Compound & Symmetry & System & Functional & Remark & Result \\
\hline
La3SnN2 & I4/mmm & at 2 GPa & r²SCAN & - & near-Fermi-level density of states (DOS, window half-width ≈ 0.2 eV) 0.492 states/eV per atom \\
W$_4$Ni & I4/m & on the lattice of Fe4Ni & GGA-PBEsol & doubtful: the average over energy may be far from the value at the Fermi level itself, and can even change the other way & near-Fermi-level density of states (DOS, window half-width ≈ 0.2 eV) 0.748 states/eV per atom \\
YScZn$_6$ & P4/mmm & - & r²SCAN & - & near-Fermi-level density of states (DOS, window half-width ≈ 0.2 eV) 0.725 states/eV per atom \\
K$_2$Ag$_2$CuPdS$_4$ & Cm & - & r²SCAN & doubtful: the cell's symmetry or starting geometry may have kept it from a lower structure & near-Fermi-level density of states (DOS, window half-width ≈ 0.2 eV) 0.279 states/eV per atom \\
NpNi$_2$Ge$_2$ & I4/mmm & - & HSE & not the ground state & near-Fermi-level density of states (DOS, window half-width ≈ 0.2 eV) 0.470 states/eV per atom; spin polarisation in the vicinity of the Fermi level 1.04 %; highest spin magnetic moment among all atomic sites 3.313 Bohr magnetons \\
Sc3Hf2N4 & R-3m & -1% uniaxial strain along [0001] & HSE & - & near-Fermi-level density of states (DOS, window half-width ≈ 0.2 eV) 0.246 states/eV per atom; E(ε) − E(0) 1.260 meV/atom; applied uniaxial stress (σ > 0 for tension) -3.162 GPa \\
Sn$_4$Se$_5$ & I4/m & - & r²SCAN & - & near-Fermi-level density of states (DOS, window half-width ≈ 0.2 eV) 0.460 states/eV per atom \\
W2Pt4Ni3 & C2/m & - & r²SCAN & - & near-Fermi-level density of states (DOS, window half-width ≈ 0.2 eV) 0.444 states/eV per atom \\
Ca2NbO4 & I4/mmm & - & WC & - & near-Fermi-level density of states (DOS, window half-width ≈ 0.2 eV) 0.393 states/eV per atom \\
Y$_5$NiSe$_4$ & I4/m & +2.4% biaxial strain in the (001) plane & SOGGA & - & near-Fermi-level density of states (DOS, window half-width ≈ 0.2 eV) 0.761 states/eV per atom \\
Ca$_2$Au$_4$GaGe$_3$ & P$\bar{4}$m2 & +0.5% uniaxial strain along [001] & DFT-LDA & - & near-Fermi-level density of states (DOS, window half-width ≈ 0.2 eV) 0.413 states/eV per atom \\
FeIr$_4$Cd$_3$ & P4/mmm & - & HSE & - & near-Fermi-level density of states (DOS, window half-width ≈ 0.2 eV) 0.367 states/eV per atom; spin polarisation in the vicinity of the Fermi level -11.32 %; modulus of rigidity (Hill average) 73.16 GPa; VRH-averaged elastic modulus E 194.9 GPa; elastic stiffness constant C$_{11}$ 321.5 GPa; elastic stiffness constant C$_{12}$ 94.64 GPa \\